DFT results

[DFT (PBEsol)] rhombohedral NiZnTi2O6 [R3], uniaxial strain ε = -1% along [1-100] (remark: doubtful): harmonic mean of the directional hole effective masses = 2.180 m₀
[PBEsol+D3] orthorhombic LiH2OCl [Cmcm] (remark: doubtful): harmonic mean of the directional hole effective masses = 1.341 m₀
[DFT (PBE)] CuZn2AlSe4 [I-42m]: harmonic mean of the directional hole effective masses = 0.297 m₀
[DFT (PBEsol)] forsterite (magnesium orthosilicate), [100] axis strained by +1.6%, remaining dimensions unchanged: harmonic mean of the directional hole effective masses = 2.186 m₀, E_strain = 1.346 meV per atom, uniaxial stress (+ tensile, − compressive) = 2.987 GPa
[rev-vdW-DF2] trigonal ordered Al0.5Ga0.5N [P3m1]: harmonic mean of the directional hole effective masses = 0.650 m₀
[r2SCAN meta-GGA] cubic TiGeO4 [F-43m], in the unit cell of SiGeO4 (remark: doubtful): harmonic mean of the directional hole effective masses = 2.323 m₀
[GFN1-xTB (tight binding)] zinc-blende SiGe [F-43m]: harmonic mean of the directional hole effective masses = 0.209 m₀
[PBE+D3(BJ)] tetragonal Cs2LiBiCl6 [P4/mmm] (remark: doubtful): harmonic mean of the directional hole effective masses = 2.145 m₀
[rev-vdW-DF2] α-Bi2SeO5, -3% biaxial strain parallel to (100): harmonic mean of the directional hole effective masses = 1.540 m₀, E_strain = 11.12 meV per atom, average in-plane stress (tensile positive) = -3.558 GPa
[r2SCAN meta-GGA] A-lanthanum oxide, -3% biaxial strain parallel to (11-20) (remark: doubtful): harmonic mean of the directional hole effective masses = 1.703 m₀
[DFT-LDA] trigonal Ge2SbScTe5 [P3m1] (remark: doubtful: the gap is so narrow that the bands may be inverted): harmonic mean of the directional hole effective masses = 0.079 m₀
[DFT (PBEsol)] orthorhombic ordered PbHf0.5Ti0.5O3 [Pmm2], uniaxial strain ε = -1% along [010]: harmonic mean of the directional hole effective masses = 0.487 m₀, E_strain = 0.942 meV per atom, uniaxial stress (+ tensile, − compressive) = -2.111 GPa
[DFT (PBEsol)] tetragonal BaAl2SnO6 [I-42m]: harmonic mean of the directional hole effective masses = 0.947 m₀
[DFT-LDA] NaAgCl2 [P-3m1], -2.25% biaxial strain in the (0001) plane, other dimensions held: harmonic mean of the directional hole effective masses = 1.173 m₀, E_strain = 6.167 meV per atom, average in-plane stress (tensile positive) = -2.388 GPa
[r2SCAN meta-GGA] cubic perovskite calcium stannate, at 1.5 GPa (remark: doubtful): harmonic mean of the directional hole effective masses = 1.029 m₀
[DFT (PBEsol)] tetragonal LaYAl2O6 [I-42m], +3% biaxial strain parallel to (100): harmonic mean of the directional hole effective masses = 0.943 m₀, E_strain = 23.77 meV per atom, average in-plane stress (tensile positive) = 11.55 GPa
[DFT (PBEsol)] tetragonal zinc chromite [I41/amd]: harmonic mean of the directional hole effective masses = 2.327 m₀, maximum spin magnetic moment on a single atom = 2.698 μB
[AM05] tetragonal LiBiZr2O6 [P4/mmm] (remark: doubtful): harmonic mean of the directional hole effective masses = 1.624 m₀
[DFT (PBEsol)] cubic double perovskite Cs2CuBiBr6: harmonic mean of the directional hole effective masses = 0.376 m₀
[vdW-DF-C09] Al8As7Sb [Pm]: harmonic mean of the directional hole effective masses = 0.305 m₀
[DFT-LDA] tetragonal YScGaN3 [I4mm] (remark: doubtful): harmonic mean of the directional hole effective masses = 0.388 m₀
[r2SCAN meta-GGA] monoclinic Ge2Sc2Te5 [Cm]: harmonic mean of the directional hole effective masses = 0.260 m₀
[DFT (PBEsol)] orthorhombic ordered Mg0.5Cd0.5S0.25Te0.75 [Pmm2]: harmonic mean of the directional hole effective masses = 0.538 m₀
[DFT (PBE)] cubic perovskite lanthanum aluminate, biaxially strained by +4.5% in the (111) plane, cell otherwise fixed: harmonic mean of the directional hole effective masses = 0.968 m₀, E_strain = 59.81 meV per atom, average in-plane stress (tensile positive) = 17.48 GPa